First-principles data

CsBiS₂ (cesium bismuth sulfide) (space group R3m, No. 160); HLE16; ε_∞ (isotropic average) 5.953; zero-frequency electronic refractive index (directional average) 2.440
ordered Mg₀.₄Cd₀.₂Zn₀.₄S (space group I4̄m2, No. 119), (001) in-plane biaxial strain of -1.5%; r2SCAN (remark: without LO-TO splitting); ω_max(Γ) 427 cm⁻¹